| Compound | Space group | Case | Functional | Total magnetic moment per atom [μB/atom] |
|---|---|---|---|---|
| Pb4Fe3O8Br | P4/mmm | at 3 GPa | BEEF-vdW | 0.72 |
| NiCuBa4F12 | C2/m, monoclinic | - | r²SCAN | 0.10 |